DFT results

## sinoite (disilicon dinitride oxide), O vacancy defect adjacent to antisite N on the O sublattice, global-minimum configuration found for each charge state
HSE06 results
remark: the supercell may bias an open shell's anisotropy; not checked against measurements
transition level above the valence band top at a hydrostatic volume change of -1.5% (0/-1): 2.089 eV
transition level above the valence band top at -2% biaxial strain in the (001) plane (0/-1): 2.158 eV
transition level above the valence band top at -1% strain under uniaxial stress along [100] (0/-1): 2.134 eV

## Ni2Al3 (#164), Cl interstitial, another low-energy site, Cl takes the site of one Ni and kicks it out, Cl with 4 Al neighbors and 0.69 Å from the nearest ideal Ni site, host Ni off-lattice
r2SCAN+rVV10 on rescaled r2SCAN geometries results
remark: not checked against measurements; the lowest interstitial has a host atom off its site, which may take a high barrier to reach
relative energy (above r2SCAN's most stable site, which has Cl next to 4 Al, host Ni displaced off the lattice sites; without zero-point energy): 0.01 eV

## C-type yttrium(III) oxide, O vacancy defect adjacent to Zr at the Y position, charge 0, spin 1/2, on the Y site with 6 O at a mean 2.28 Å, about C1 symmetry, nucleus: Y with 5 O at 2.22 to 2.35 Å, 3.76 Å from the atom with the most spin
HSE06 results
net spin on the atom (in its Voronoi cell): 0.038 electrons
net s spin on the atom (in its PAW sphere): 0.003 electrons
net p spin on the atom (in its PAW sphere): 0.010 electrons
net d spin on the atom (in its PAW sphere): 0.008 electrons
net f spin on the atom (in its PAW sphere): 0.001 electrons

## reaction MoCp2Cl2* → Mo(cyclo[CCHCHCHCH])CpCl2* + H* on Mo(110) precovered with 11.4 H per nm², simulation cell of 1.75 nm² in the surface plane
RPBE//rev-vdW-DF2 results
remark: an adsorbed state may be short-lived
activation barrier from the adsorbed reactant: 1.43 eV

## 3C-carborundum, Nb at the C position, q = +1, Nb displaced from the lattice site after relaxation
r2SCAN + T-matrix results
remark: not checked against measurements; the defect's scattering is probably a little low; a charged defect's resonance can depend on the cell's size
lowest resonant phonon-scattering frequency (sharp or broad, from the scattering phase shifts): 4.1 THz

## (001)-oriented polar orthorhombic Hf0.5Zr0.5O2 (space group Pca2_1) between short-circuited (110)-oriented molybdenum electrodes, 8 cation planes thick, ordered alloy, bcc Mo strained to fit the film, abrupt single-domain model, polarization relative to cubic fluorite, Ti replacing the metal in the top electrode's first plane
RPBE on r2SCAN+rVV10 geometries results
remark: not checked against measurements; a band edge is near the Fermi level in r2SCAN+rVV10, so carriers may spill into the film; electrons in the film probably pin an interface's barrier; such voltages were far off in lab checks, mostly with the wrong sign
built-in voltage (top electron barrier minus bottom, at zero displacement field): -0.82 V

## near-interface Si vacancy in Si2N2O/Si(001), 3.5 Å from interface 1 into the Si, bonded to 4 Si atoms
HSE06 results
remark: one site in one model; one charge is only metastable; this method missed its lab check
vertical level above valence band of Si (charge -3 to -2): 1.37 eV
relaxation energy after the vertical transition (charge -3 to -2): 0.16 eV
mass-weighted displacement ΔQ between the charge states (-2/-3): 2.3 amu^½ Å

## amorphous In-Zn-O with In:Zn = 1:5, In atom (bonded to 4 O and 1 H; to 5 O without the defect; 1.87 Å from the defect) at interstitial H (charge -1; as H on metal; nearest metals Zn at 1.7 Å, In at 1.9 Å, Zn at 2.7 Å, Zn at 2.8 Å and Zn at 3.0 Å)
HSE06 on r2SCAN geometries results
remark: such values missed their lab check, which had only other elements; a learned potential made the glass; usually not the lowest form at this charge; includes a lasting rearrangement of the glass
quadrupole coupling C_Q of ¹¹⁵In: 237 MHz

## cadmoselite (cadmium(II) selenide), Au at the Cd position, dopant-favourable growth limit, (Δμ_Au, Δμ_Cd) = (0, -1.27) eV with respect to the elements
r2SCAN+rVV10 with HSE06 band edges results
remark: not checked against measurements
formation energy with Fermi level at valence band top (charge +2): 1.86 eV
formation energy with Fermi level at valence band top (charge -1): 2.17 eV

## clean (111) surface of copper, surface Cu atom (bonded to 9 Cu, and to C of the adsorbate; level with the adsorbate-free surface's top heavy atom; one of 3 alike) beside intact adsorbed C2H5, adsorbed at an areal density of 1.14/nm²
RPBE ΔSCF on r2SCAN+rVV10 geometries results
core-level Cu 2p3/2 binding energy (from the Fermi level, calibrated to one measured line): 932.63 eV
core-level Cu 2p3/2 binding-energy shift (relative to the substrate's own line): -0.18 eV

## aqueous cleavage of the Ge-O bond of GeH2(GeH3)-OH (a cluster model of germanium) by OH⁻, extra explicit waters: 3, etchant: 1 M, mechanism: associative
LC-ωPBE-D3(BJ)/SMD//B3LYP-D4 results
remark: this method missed its lab check
Gibbs energy of the reactant complex relative to the separated reactants (25 °C): 18.4 kJ/mol
Gibbs energy of the first transition state relative to the separated reactants (Ge-O forms and H transfer, 25 °C): 44.0 kJ/mol
Gibbs energy of the intermediate relative to the separated reactants (adduct, 25 °C): 38.7 kJ/mol
Gibbs energy of the second transition state relative to the separated reactants (Ge-O breaks and H transfer, 25 °C): 45.2 kJ/mol
Gibbs energy of the product complex relative to the separated reactants (25 °C): 18.4 kJ/mol

## near-interfacial V_O defect with one F atom added, a-Al2O3 on a-SiO2, depth in a-Al2O3 = 0.5 Å, relative to interface 2
TASK results
remark: one site in one model; a metastable level in HSE06; the same calculation in HSE06 missed its lab check
transition level above valence band of amorphous Al2O3 (+1/0): 4.87 eV
transition level above valence band of amorphous Al2O3 (0/-1): 3.94 eV

## Rh (Fm-3m), randomly placed Ti atoms on Rh sites, 2.9 per 100 lattice sites
PBEsol results
density of states at the Fermi level: 1.2 states/(eV atom)

## Ti2AlN (P63/mmc), Ga migration by the vacancy mechanism, on Al's site, paired with a vacancy of Al
optB86b-vdW on r2SCAN geometries results
remark: the same calculation in r2SCAN missed its lab check; diffusion in real samples may be far faster
activation energy of diffusion with equilibrium vacancies (against bulk Al): 3.79 eV

## InGaZnO4 (amorphous, quench rate = 270 K/ps), H atom (of a hydroxyl; nearest O at 0.984 and 2.70 Å; its O has Zn at 2.04 Å (which has 5 O), Zn at 2.06 Å (4 O), In at 2.21 Å (5 O); H at 1.61 Å) at two interstitial H from a split H2 (charge 0; as one H on metal and a hydroxyl; the metals nearest to either H are Zn at 1.7 Å, In at 2.1 Å, Zn at 2.5 Å, Zn at 2.5 Å and In at 2.7 Å)
LAK on r2SCAN geometries results
remark: such values missed their lab check, which had only other elements; a learned potential made the glass
quadrupole coupling C_Q of ²H: 0.241 MHz
field-gradient asymmetry η: 0.04

## hexagonal lanthanum(III) oxide, N at the O position adjacent to Hf at the La position, global-minimum configuration found for each charge state
DD-r2SCAN results
remark: the supercell may bias an open shell's anisotropy; not checked against measurements
lowest principal value of the elastic dipole (positive if it expands the crystal) (charge -1, Fermi level at the valence band top): -5.8 eV
middle principal value of the elastic dipole (positive if it expands the crystal) (charge -1, Fermi level at the valence band top): -0.6 eV
highest principal value of the elastic dipole (positive if it expands the crystal) (charge -1, Fermi level at the valence band top): 1.8 eV